Within r2SCAN+rVV10, Pnma BaBr2(100) on R-3c AlF3(01-12) is found to have a work of separation per unit area of 0.99 J/m², a shortest interatomic distance across the interface of 2.43 Å and an interfacial dipole of -1.86 eV.
ZnTe/Ga0.3125Al0.6875Sb on a (110) GaSb substrate was studied in HSE06 with spin–orbit coupling, where its valence band offset Ev(ZnTe) − Ev(Al0.6875Ga0.3125Sb) equals -0.568 eV, its calculated energy gap of ZnTe equals 1.953 eV and its calculated energy gap of Ga0.3125Al0.6875Sb equals 1.320 eV.
Within DFT-r2SCAN, a Ni3Si contact on Si (001), with H segregation is found to have an interfacial energy σ of 0.84 J/m².
Within r2SCAN+rVV10 with HSE06 band edges, BaZrO3 (100) covered by ZrRh3 (100) (remark: this method failed a lab check: a barrier's change between two metals on one substrate) is found to have an n-type barrier height of 0.77 eV and a p-type barrier height of 3.91 eV.
Ti2AlN (0001) deposited on Ni2Si (100) was studied in r2SCAN+rVV10, where its work of separation per unit area equals 4.79 J/m², its shortest interatomic distance across the interface equals 2.22 Å and its interfacial contact potential equals 0.31 eV.
Within DFT-r2SCAN, largely disordered AuTl on an amorphous HfO2 substrate, with 2 interfacial O atoms per nm² (remark: a learned potential made the glass; this method failed its lab check) is found to have an EWF of 4.800 eV.
Within r2SCAN+rVV10, Gd2BiO2 (001) deposited on hexagonal MoS2 (0001) (remark: this method failed a lab check: work of separation) is found to have a work of separation per unit area of 1.84 J/m².
Within r2SCAN+rVV10 with HSE06 band edges, LaYO3 (110) deposited on InVO4 (011) is found to have a valence band offset Ev(LaYO3) − Ev(InVO4) of 1.46 eV and a conduction band offset Ec(LaYO3) − Ec(InVO4) of 3.17 eV.